Simulation summary

surface reaction BI3_ads → BI2_ads + I_ads on Mo(110) with 23.2 × 10¹⁴ cm⁻² of preadsorbed B, supercell area of 1.12 nm² by r²SCAN+rVV10//rev-vdW-DF2 (remark: the same calculation in rev-vdW-DF2 missed its lab check on clean surfaces' barriers) → reverse activation energy relative to the separately adsorbed products 0.78 eV, transition-state level on the energy profile, with the gas-phase reactant as zero -1.64 eV
a-InGaZnO4 at a low density of 5.24 g/cm³, O atom (bonded to 1 In, 1 Ga and 2 Zn at 1.96 to 2.19 Å), quenched, defect-free, sample ID 6 by r²SCAN with semicore states (remark: such values missed their lab check; a learned potential made the glass) → nuclear quadrupole coupling constant C_Q of ¹⁷O -1.57 MHz
gas-phase dissociation SiCl3(OSiMe3)⁺ → SiCl2(OSiMe3)⁺ + Cl by ωB97M-V//ωB97X-D3(BJ) (remark: not checked against measurements) → E_diss at 0 K 2.15 eV
amorphous In-Ga oxide (In:Ga = 1:2), Ga atom (bonded to 4 O at 1.84 to 1.89 Å), defect-free, quenched sample 1 by LAK on r²SCAN geometries (remark: such values missed their lab check; a learned potential made the glass) → gallium-71 quadrupolar coupling C_Q -19.0 MHz
hydrogen-passivated Si0.5Ge0.5(100)-2×1 surface (one H on each dimer atom), C atom (in C5H3F6O2; bonded to H, O and 2 C) of reacted hexafluoroacetylacetone (enol) (turned into C5H3F6O2 (with H from the slab, on Si)), adsorbed at a surface density of 0.82 × 10¹⁴ per cm² by HSE06 ΔSCF on r²SCAN+rVV10 geometries (remark: not checked against measurements; one random arrangement of the alloy; other products may be lower) → ΔEB(C 1s) vs. C bonded to O and 2 C in Hhfac(g) (heavy-neighbor distances 1.23, 1.43 and 1.54 Å) -2.65 eV
gaseous SnH(SiH3)⁺, doublet, rearranged, cation of: hydrido(silyl)tin by ωB97X-D3(BJ) → Hirshfeld charge q(Sn) 0.65 e, Hirshfeld spin population ρ_spin(Sn) 0.91
gas-phase reaction SiH3I → SiH2I + H by ωB97M(2)//PBE0-D3(BJ) (remark: not checked against measurements) → molar reaction enthalpy at 298 K 377.7 kJ mol⁻¹
gas-phase dipolar dissociation e⁻ + W(CF3)Cl5 → WCl5⁻ + CF3⁺ + e⁻ by B2GP-PLYP-D3(BJ)//ωB97X-D3(BJ) (remark: not checked against measurements) → minimum energy thermochemically required for the reaction at 0 K 6.83 eV
wurtzite gallium nitride (space group P6_3mc, #186), Al–N defect pair (Al_Ga–N_i), charge 0, spin 1/2, about C1 symmetry, nucleus: Ga with 4 N at 1.89 to 1.94 Å, 2.78 Å from the atom with the most spin by r²SCAN on HSE06 geometries (remark: the isotropic part lacks core polarization; in a test radical the isotropic part was over 25% off the all-electron value) → isotropic hyperfine parameter a(⁶⁹Ga) 93.4 MHz, anisotropic part (A∥ − a_iso)/2 of the ⁶⁹Ga hyperfine interaction 13.1 MHz
gaseous benzaldehyde, C atom (bonded to H, O and C), gas phase, single molecule by r²SCAN on r²SCAN+rVV10 geometries → Q_Bader of C (ground state) 1.00 e, Bader charge on C in the core-hole state, including the charge of the hole -0.10 e
zircon-type hafnium silicate, Mg in an interstitial position by r²SCAN (remark: this charge state isn't settled) → Bader charge on Mg for defect charge state q = -2 1.75 e
amorphous Al2O3 with 7.2 OH/nm², reaction O-H* + MoOCl4 → O-MoOCl3* + HCl at a full inhibitor layer of acetic acid (bound by AcOH + OH* → C2H3O2* + H2O; 5.4 per nm²), surface cell area 1.11 nm² by r²SCAN+rVV10 (remark: not checked against measurements; one patch of a glass that a learned potential made; the reference layer relaxed to a lower form; the slab has a lower form) → energy of the transition state with respect to the separated reactants 2.00 eV, reaction barrier from the adsorbed state 3.02 eV, increase in TS energy caused by the inhibitor, relative to the uninhibited surface, each at its best site 3.27 eV, ΔE_rxn (separated reactants → adsorbed products) 0.62 eV, E(separated products) − E(separated reactants) 0.97 eV
β-silicon nitride, C in an interstitial position, spin state with total moment 0 μB for defect charge +2 and 1 μB for defect charge +1 by HISS → mass-weighted structural difference ΔQ = (Σ mi ΔR_i²)^½ between charge states +2 and +1 4.10 amu^½ Å, maximum displacement of any atom between the q = +2 and q = +1 geometries 0.53 Å
splitting of the silicon model compound Si(SiH3)2(OH)-SiH3 at the Si-Si bond by the H2F3⁻ anion in water, plus 3 explicit H2O, etchant conc. 1 M, proceeding associatively on a path other than the lowest found by r²SCAN-D4/SMD//B3LYP-D4 (remark: this method missed its lab check) → free energy of activation ΔG_act (25 °C, max. rise from reactants or any prior minimum) 84.4 kJ mol⁻¹
non-crystalline Ga-Zn oxide of metal composition Ga:Zn = 2:1, Zn atom (neighbours O at 1.92, 1.97, 2.01 and 2.45 Å; nearest metal Zn at 2.93 Å; 3.8 Å from the defect) at an O vacancy holding one H (charge 0; as H on metal; the missing O was bonded to 2 Ga and 1 Zn; nearest metals Zn at 1.8 Å, Ga at 1.8 Å, Ga at 2.4 Å, Ga at 3.0 Å and Ga at 3.3 Å) by r²SCAN (remark: not checked against measurements; a learned potential made the glass; the isotropic part lacks core polarization; this form is never the stable one in HSE06) → A_iso(⁶⁷Zn) -12.7 MHz, smallest-magnitude principal value of the ⁶⁷Zn hyperfine tensor -12.2 MHz, ⁶⁷Zn hyperfine tensor eigenvalue of second-largest magnitude -12.8 MHz, ⁶⁷Zn HFC tensor principal value of greatest magnitude -13.2 MHz
ZrSi2 (space group Cmcm), randomly placed Si vacancies, 11.8 per 100 lattice sites, or 18% of the Si sites, atoms at rest, averaged over directions by LDA + Kubo-Greenwood on PBEsol geometries (remark: not checked against measurements) → residual (zero-temperature) resistivity 208 μΩ cm, specific residual resistivity of the defects ρ0/c 18 μΩ cm per % of sites